Calculated properties

Q: What does ωB97M-V//ωB97X-D3(BJ) give for gaseous Co(acac)(C4H6) (name: (acetylacetonato)(butadiene)cobalt) (remark: not checked against measurements; a ground state's spin is unsure; spin-contaminated)?
A: The VDE (anion) is 1.52 eV.

Q: What does PBE0-D3(BJ)//ωB97X-D3(BJ) give for gaseous Hf(SiH3)(NMe2)3 (name: tris(dimethylamido)(silyl)hafnium) (remark: not checked against measurements; the ion is at best metastable)?
A: The VDE (anion) is 0.45 eV.